DFT results

- CsAcO2 (R-3m): r2SCAN meta-GGA density of states effective mass for electrons 1.3 mₑ, CB effective density of states at 300 K 3.6e+19 cm⁻³, splitting between the lowest and second-lowest conduction bands 2.48 eV, hole mass 1.1 mₑ, effective hole mass for density of states calculations 3.5 mₑ, valence band effective density of states Nv at 300 K 1.7e+20 cm⁻³
- PrZn₁₁ (I4₁/amd, no. 141): r2SCAN meta-GGA ΔHf -0.26 eV/atom
- Ca2LaInTe4 (P2/m): r²SCAN+rVV10 number of electrons in occupied 5s states per Te atom 1.7, band center ε_5s − EF of occupied Te states -11.33 eV, number of electrons in occupied 5p states per Te atom 4.9, band center ε_5p − EF of occupied Te states -2.91 eV
- Ba₂RuF₈ (C2/m, no. 12): r2SCAN meta-GGA number of electrons in occupied 5p states per Ba atom 5.9, VBM-referenced center of mass of the occupied Ba 5p partial DOS -10.74 eV, number of electrons in occupied 4d states per Ru atom 5.6, VBM-referenced center of mass of the occupied Ru 4d partial DOS -3.84 eV, number of electrons in occupied 2p states per F atom 5.7, VBM-referenced center of mass of the occupied F 2p partial DOS -4.07 eV
- La₂Pd₆Sn (P3̄m1, no. 164): r2SCAN meta-GGA number of electrons in occupied 5s states per Sn atom 1.3, band center ε_5s − EF of occupied Sn states -8.14 eV, number of electrons in occupied 5p states per Sn atom 2.6, band center ε_5p − EF of occupied Sn states -3.49 eV
- CdBiSb (P1̄, no. 2), 121Sb Mössbauer spectroscopy: r²SCAN+rVV10 δ(Sb) relative to InSb -1.97 mm/s, antimony nuclear quadrupole coupling e²Qq 5.75 mm/s, Vzz at the Sb nucleus -13.1 ×10²¹ V/m², Sb quadrupolar asymmetry parameter ηQ 0.32
- Ta₃C (Pmmn, no. 59): r2SCAN meta-GGA absorption cross section per unit volume of a small sphere in water from 400 to 700 nm 12 μm²/μm³, absorption cross section per unit volume of a small sphere in water from 700 to 1350 nm 4.4 μm²/μm³
- HfFe₂Pd₉ (P4/mmm, no. 123): r2SCAN meta-GGA magnetization M 0.75 μB/atom
- PbLa₂Cl₈ (C2/m, no. 12): r²SCAN+rVV10 E(VB) − E(VB−1) 0.38 eV
- Sr₂PdPt₃Sb₄ (P4̄m2, no. 115): r2SCAN meta-GGA width of the hyperbolic region 0.00 eV, ⟨ε2^inter⟩ (800–2500 nm) 30
- ScPuO4 (R-3m): r2SCAN meta-GGA electron mass m* in the basal (ab) plane 2.4 mₑ, electron m* (∥ c) 7.0 mₑ
- La₂Rh₄SnGe₃ (P4̄m2, no. 115): r2SCAN meta-GGA number of electrons in occupied 5s states per Sn atom 1.3, band center ε_5s − EF of occupied Sn states -7.94 eV, number of electrons in occupied 5p states per Sn atom 2.5, band center ε_5p − EF of occupied Sn states -3.37 eV, number of electrons in occupied 4s states per Ge atom 1.4, band center ε_4s − EF of occupied Ge states -9.12 eV
- SrPbMo₂O₈ (I4̄m2, no. 119): r2SCAN meta-GGA number of electrons in occupied 2p states per O atom 4.8, VBM-referenced center of mass of the occupied O 2p partial DOS -2.02 eV
- Ba₉Sn₃N₂ (P3̄m1, no. 164): r2SCAN meta-GGA K0 25 GPa
- C12H4Cl3O5S5 (P-1): r²SCAN+rVV10 average Bader volume of C 9.7 Å^3, average Bader volume of H 4.7 Å^3, average Bader volume of O 16.9 Å^3, average Bader volume of S 19.0 Å^3, average Bader volume of Cl 27.4 Å^3
- TaVIr₂Ge₂ (Pm, no. 6), 193Ir Mössbauer spectroscopy: r2SCAN meta-GGA average isomer shift relative to Ir metal 1.35 mm/s